Computed values

Task: estimate the HSE06 result for a Pt-on-Co substitution (Pt_Co) (site 1 of 2) in alpha-dicobalt silicide (1 in 16).
Answer: average DOS within approximately ±0.4 eV of the Fermi level 0.254 states/eV per atom, spin polarisation near the Fermi level -6.47 %, total spin moment per cell 15.64 μ_B and max. atomic spin moment ms 1.635 μ_B

Task: estimate the PBEsol result for tetragonal Ca2Zn4InGa3 [P-4m2].
Answer: average DOS within approximately ±0.4 eV of the Fermi level 0.331 states/eV per atom

Task: estimate the SOGGA result for a neutral Ar interstitial in Sr2Rh5Zn5 [Pmmm] (24-atom cell).
Answer: average DOS within approximately ±0.4 eV of the Fermi level 0.649 states/eV per atom

Task: estimate the PBEsol result for a neutral C vacancy (V_C) (site 4 of 5) in rhombohedral Ti3TaWC5 [R3m] (40-atom cell).
Answer: average DOS within approximately ±0.4 eV of the Fermi level 0.284 states/eV per atom